At the DFT-HSE06 level, NbMo$_{2}$Se$_{2}$Te$_{4}$ [No. 187] (remark: doubtful: it includes the strain energy of another functional's geometry) shows an enthalpy of formation of -0.5 eV atom⁻¹.

At the MACE-MPA-0 (machine-learned potential) level, HfZrCo$_{2}$Zn [No. 44] shows an enthalpy of formation of -0.4 eV atom⁻¹.

Experimentally, Sb2O4 (phase not stated) has a formation enthalpy of -907.5 kJ/mol, or -1.568 eV/atom (298 K). According to r2SCAN+D3(BJ)-ATM, β-antimony dioxide [No. 15] (remark: doubtful: it includes the strain energy of another functional's geometry) has an enthalpy of formation of -1.5 eV atom⁻¹.

At the RPA@r2SCAN level, CaSnS$_{2}$ [No. 123] shows an enthalpy of formation of -1.5 eV atom⁻¹.

According to revTPSS, IrAl$_{2}$ [No. 225] has an enthalpy of formation of -0.6 eV atom⁻¹.

According to MS-B86bl, Y3TiB8 [P6/mmm] (remark: doubtful: it includes the strain energy of another functional's geometry) has an enthalpy of formation of -0.6 eV atom⁻¹.

According to DFT-r2SCAN, Mn$_{2}$Co$_{4}$In$_{3}$Ga$_{3}$ [No. 139] (remark: doubtful) has an enthalpy of formation of 0.0 eV atom⁻¹.

According to DFT (LDA), YAgIn5 [P4/mmm] has an enthalpy of formation of -0.3 eV atom⁻¹.

According to DFT-r2SCAN, ZnCdSn$_{2}$P$_{2}$As$_{2}$ [No. 5] has an enthalpy of formation of -0.2 eV atom⁻¹.

At the vdW-DF-C09 level, SrPtWO6 [P312] shows an enthalpy of formation of -2.1 eV atom⁻¹.

At the DFT-HSE06 level, CsNaO [No. 129] shows an enthalpy of formation of -1.1 eV atom⁻¹.

According to SG4, Zr$_{4}$GeC$_{2}$As [No. 187] has an enthalpy of formation of -1.0 eV atom⁻¹.

At the DFT-r2SCAN level, InAu2Sb [Pmmm] shows an enthalpy of formation of -0.1 eV atom⁻¹.

At the DFT-PBEsol level, Nb$_{2}$WB$_{6}$ [No. 166] shows an enthalpy of formation of -0.6 eV atom⁻¹.

At the WC level, Ba2CdF6 [Immm] shows an enthalpy of formation of -3.4 eV atom⁻¹.

According to DFT-r2SCAN, BaAg$_{2}$S$_{2}$ [No. 139] has an enthalpy of formation of -1.0 eV atom⁻¹.

According to SCAN+rVV10, AgLiMgO$_{2}$ [No. 12] (remark: doubtful: it includes the strain energy of another functional's geometry) has an enthalpy of formation of -1.7 eV atom⁻¹.

At the DFT-r2SCAN level, Mg3HgRhNi [C2] shows an enthalpy of formation of -0.2 eV atom⁻¹.

At the DFT-PBEsol level, La6Ti3O2 [I4/mmm] shows an enthalpy of formation of -0.6 eV atom⁻¹.

According to optB86b-vdW, VWSe$_{2}$Te$_{2}$ [No. 156] (remark: doubtful: it includes the strain energy of another functional's geometry) has an enthalpy of formation of -0.4 eV atom⁻¹.

According to DFT-HSE06, SiGe$_{4}$C [No. 156] has an enthalpy of formation of 0.4 eV atom⁻¹.

According to RPA@PBEsol, Ru$_{2}$GaGe [No. 225] (remark: doubtful: it includes the strain energy of another functional's geometry) has an enthalpy of formation of -0.3 eV atom⁻¹.

According to DFT-r2SCAN, Ga2AlN3 [Cmc21] has an enthalpy of formation of -1.0 eV atom⁻¹.

At the DFT-PBEsol level, Sr4O2I3Br [Cm] shows an enthalpy of formation of -2.4 eV atom⁻¹.

At the LAK level, Ta$_{2}$W$_{5}$ [No. 139] (remark: doubtful: it includes the strain energy of another functional's geometry) shows an enthalpy of formation of 0.0 eV atom⁻¹.

At the TM level, SrZrAs2O8 [C2/m] shows an enthalpy of formation of -2.2 eV atom⁻¹.

According to DFT-r2SCAN, Ca$_{2}$AuZn$_{6}$ [No. 164] has an enthalpy of formation of -0.3 eV atom⁻¹.

According to DFT-r2SCAN, Al$_{2}$P [No. 164] has an enthalpy of formation of 0.2 eV atom⁻¹.

At the DFT-r2SCAN level, InGaPSb [No. 11] shows an enthalpy of formation of 0.0 eV atom⁻¹.

According to r2SCAN+rVV10, RbHI$_{2}$ [No. 15] has an enthalpy of formation of -1.0 eV atom⁻¹.

According to MS1, Pb$_{4}$SSe$_{2}$Te [No. 160] (remark: doubtful: it includes the strain energy of another functional's geometry) has an enthalpy of formation of -0.5 eV atom⁻¹.

At the DFT (LDA) level, AgBS2 [I-42d] (remark: doubtful: it includes the strain energy of another functional's geometry) shows an enthalpy of formation of -0.3 eV atom⁻¹.